First-principles data

Q: What does r²SCAN give for the (0001) surface of Mo2Au2CO2 (space group R-3m)?
A: The surface energy γ is 0.1 J/m2.

Q: What does r²SCAN give for the orthorhombic SrLaHfTaO₇ (010) surface (space group Imma, #74)?
A: The surface energy γ is 1.3 J/m2.

Task: estimate the r²SCAN result for the (111) surface of Ni5Ge3 (space group C2/c) (no spin).
Answer: surface energy γ 1.6 J/m2

Q: What does r2SCAN+rVV10 give for the (0001) surface of Nb2SiSe4Cl3 (space group R3)?
A: The surface energy γ is 0.1 J/m2.

Q: What does r²SCAN give for the tetragonal MgTaAl₂ (001) surface (space group P4/mmm, #123)?
A: The surface energy γ is 1.0 J/m2.

Task: estimate the r²SCAN result for the (0001) surface of KNb4Si8N16 (space group P-6m2) (remark: may be polar).
Answer: surface energy γ 0.4 J/m2

Q: What does r2SCAN+rVV10 give for the tetragonal ZnIn₂SnN₄ (112) surface (space group I4̄2m, #121)?
A: The surface energy γ is 2.0 J/m2.

Q: What does r²SCAN give for the cubic BaSrIrTaO₆ (100) surface (space group F4̄3m, #216) (remark: may be polar)?
A: The surface energy γ is 1.4 J/m2.

Q: What does r²SCAN give for the rhombohedral Na₃LiMo₆Se₈ (101̄1) surface (space group R3̄, #148) (remark: perhaps lowered by a distortion)?
A: The surface energy γ is 0.3 J/m2.

Q: What does r²SCAN give for the (11-26) surface of ZnHfO3 (space group R-3c)?
A: The surface energy γ is 1.4 J/m2.

Task: estimate the r²SCAN result for the orthorhombic SrTcO₃ (100) surface.
Answer: surface energy γ 1.6 J/m2

Task: estimate the r2SCAN+rVV10 result for the (100) surface of Al7As4PS3 (space group Pmc21).
Answer: surface energy γ 0.8 J/m2

Q: What does r²SCAN give for the (130) surface of CaLu5Sc5SiO18 (space group Cm)?
A: The surface energy γ is 1.1 J/m2.

Q: What does r2SCAN+rVV10 give for the monoclinic FeSb₈(BF₄)₇F₃₆ (110) surface (space group Pm, #6)?
A: The surface energy γ is 0.1 J/m2.

Task: estimate the r2SCAN+rVV10 result for the (1-10) surface of C12As4N12BrF31 (space group P1).
Answer: surface energy γ 0.1 J/m2

Task: estimate the r²SCAN result for the triclinic Pt₁₄CuGe (101) surface (space group P1̄, #2) (remark: perhaps lowered by a distortion).
Answer: surface energy γ 1.6 J/m2

Task: estimate the r²SCAN result for the tetragonal Ba₄AgCu₃S₄F₄ (104) surface (space group P4/nmm, #129).
Answer: surface energy γ 0.5 J/m2

Task: estimate the r²SCAN result for the tetragonal Zr₃₀Ag₅In₁₂Ga (001) surface (space group I422, #97).
Answer: surface energy γ 1.5 J/m2

Q: What does r²SCAN give for the hexagonal YZrOs₄ (202̄1) surface (space group P6₃mc, #186)?
A: The surface energy γ is 2.6 J/m2.

Q: What does r2SCAN+U give for the monoclinic BeV₂O₄ (111̄) surface (space group P2₁/c, #14)?
A: The surface energy γ is 1.8 J/m2.

Q: What does r2SCAN+rVV10 give for the trigonal Ta(SeO₃)F₃ (101̄2) surface (space group P3, #143)?
A: The surface energy γ is 0.5 J/m2.

Task: estimate the r²SCAN result for the monoclinic Sr₃IrO₆ (111̄) surface (space group P2₁/c, #14).
Answer: surface energy γ 1.1 J/m2

Q: What does PBEsol give for the cubic perovskite YRh₃B (211) surface?
A: The surface energy γ is 2.5 J/m2.

Task: estimate the r²SCAN result for the rhombohedral HgZr(BO₃)₂ (101̄7) surface (space group R3̄, #148).
Answer: surface energy γ 0.7 J/m2

Q: What does r²SCAN give for the trigonal ScGa₂Al (202̄1) surface (space group P3̄m1, #164)?
A: The surface energy γ is 1.0 J/m2.

Q: What does r²SCAN give for the (120) surface of Zr3As (space group P42/n)?
A: The surface energy γ is 1.8 J/m2.

Task: estimate the r²SCAN result for the cubic LiScRuTe (110) surface (space group F4̄3m, #216).
Answer: surface energy γ 1.0 J/m2

Q: What does r²SCAN give for the hexagonal V₂B₅ (0001) surface (space group P6/mmm, #191)?
A: The surface energy γ is 1.4 J/m2.

Task: estimate the r²SCAN result for the hexagonal ZrTiN₂ (101̄3) surface (space group P6₃/mmc, #194).
Answer: surface energy γ 2.0 J/m2

Task: estimate the r2SCAN+rVV10 result for the orthorhombic AcScS₃ (100) surface (space group Pnma, #62).
Answer: surface energy γ 0.9 J/m2

Task: estimate the r²SCAN result for the orthorhombic LaAl₃ (131) surface (space group Cmcm, #63).
Answer: surface energy γ 1.0 J/m2

Task: estimate the PBEsol result for the (10-10) surface of VRe3C2 (space group P63/mmc).
Answer: surface energy γ 3.4 J/m2